DFT results

LaSi3N5 [P2_12_12_1] by r2SCAN → cell volume per atom 11.9 Å³ per atom
double perovskite Ca2NiWO6 by r²SCAN+U → Ca RMS displacement per axis at 298 K 0.083 Å, Ni RMS displacement per axis at 298 K 0.065 Å, W RMS displacement per axis at 298 K 0.056 Å, O RMS displacement per axis at 298 K 0.080 Å
Rb2GeSi3O9 [P6_3/m], free carriers (electrons) by r²SCAN with spin–orbit coupling → Seebeck coefficient at 600 K and a carrier concentration of 1e+18 cm⁻³ -480 μV K⁻¹, Seebeck coefficient at 600 K and a carrier concentration of 1e+19 cm⁻³ -285 μV K⁻¹, Seebeck coefficient at 600 K and a carrier concentration of 1e+20 cm⁻³ -114 μV K⁻¹
lutetium nitride [Fm-3m], free carriers (electrons) by r²SCAN with spin–orbit coupling (remark: The undoped crystal's own electrons and holes change the coefficient by 10 μV/K or more up to 10¹⁸ per cm³ at 300 K, up to 10¹⁹ at 600 K and up to 10²⁰ at 900 K, and the second set's often at heavier doping and lower temperature too. Those values hang on the gap, and on giving electrons and holes the same relaxation time. r2SCAN usually makes a gap too narrow) → Seebeck coefficient at 300 K and a carrier concentration of 1e+18 cm⁻³ -297 μV K⁻¹, Seebeck coefficient at 300 K and a carrier concentration of 1e+19 cm⁻³ -212 μV K⁻¹, Seebeck coefficient at 300 K and a carrier concentration of 1e+20 cm⁻³ -71 μV K⁻¹
CuHg2InS4 [Pmn2_1] by r2SCAN → Cu RMS displacement per axis at 298 K 0.138 Å, Hg RMS displacement per axis at 298 K 0.160 Å, In RMS displacement per axis at 298 K 0.116 Å, S RMS displacement per axis at 298 K 0.116 Å
cubic strontium fluoride [Fm-3m], mobile holes (h⁺) by r²SCAN with spin–orbit coupling → Seebeck coefficient at 300 K and a carrier concentration of 1e+18 cm⁻³ 843 μV K⁻¹, Seebeck coefficient at 300 K and a carrier concentration of 1e+19 cm⁻³ 645 μV K⁻¹, Seebeck coefficient at 300 K and a carrier concentration of 1e+20 cm⁻³ 448 μV K⁻¹, Seebeck coefficient at 300 K and a carrier concentration of 1e+21 cm⁻³ 262 μV K⁻¹
Rb3AsSe4 [Pnma], at 300 K by r²SCAN+rVV10 → lattice contribution to the thermal conductivity along a within one grain of size 100 nm 0.31 W m⁻¹ K⁻¹, lattice thermal conductivity along the b axis within a single 100 nm grain 0.39 W m⁻¹ K⁻¹, phonon thermal conductivity in the c direction inside one 100 nm grain 0.29 W m⁻¹ K⁻¹
LuB2C2 [P4/mbm], free carriers (electrons) by HSE06 with spin–orbit coupling → Seebeck coefficient at 300 K and a carrier concentration of 1e+18 cm⁻³ -4 μV K⁻¹, Seebeck coefficient at 300 K and a carrier concentration of 1e+19 cm⁻³ -4 μV K⁻¹, Seebeck coefficient at 300 K and a carrier concentration of 1e+20 cm⁻³ -4 μV K⁻¹, Seebeck coefficient at 300 K and a carrier concentration of 1e+21 cm⁻³ -4 μV K⁻¹
MgHgO2 [R-3m] by r2SCAN → wavenumber of the most intense Raman band 682 cm-1, integrated intensity of the strongest Raman line as a percentage of the total 95, Raman scattering efficiency S of the strongest mode 2800 ×10⁻⁹ per cm per sr, total Raman scattering efficiency S 3000 ×10⁻⁹ per cm per sr, mean ε∞ 4.84
Sc(NH3)Cl3 [P-1] by r²SCAN+rVV10 and r²SCAN → frequency of the strongest IR mode 3414 cm-1, intensity of the strongest IR band 581 km/mol, total IR intensity 3081 km/mol, highest polar longitudinal optical phonon frequency 3506 cm-1
Hg3CdSe4 [Pmn2_1], free carriers (electrons) by HSE06 with spin–orbit coupling → Seebeck coefficient at 300 K and a carrier concentration of 1e+18 cm⁻³ -98 μV K⁻¹, Seebeck coefficient at 300 K and a carrier concentration of 1e+19 cm⁻³ -37 μV K⁻¹
3C-silicon carbide, mobile holes (h⁺) by r²SCAN with spin–orbit coupling → Seebeck coefficient at 600 K and a carrier concentration of 1e+18 cm⁻³ 716 μV K⁻¹, Seebeck coefficient at 600 K and a carrier concentration of 1e+19 cm⁻³ 518 μV K⁻¹, Seebeck coefficient at 600 K and a carrier concentration of 1e+20 cm⁻³ 321 μV K⁻¹, Seebeck coefficient at 600 K and a carrier concentration of 1e+21 cm⁻³ 137 μV K⁻¹